1. Pb2ZrHfO6 (Pmm2), +2% biaxial strain in the (001) plane, other dimensions held: r2SCAN mean nearest-neighbour distance 2.152 Å, shortest Zr nearest-neighbour distance 1.983 Å, longest Zr bond length in the first coordination shell 2.244 Å
2. HfTi₂N₃ (P3̄m1): PBEsol calculated density 8.732 g/cm3, mean nearest-neighbour distance 2.143 Å, a-axis length 3.059 Å, cell length c 7.423 Å, Ti-site bond length averaged over the 6 nearest neighbours 2.135 Å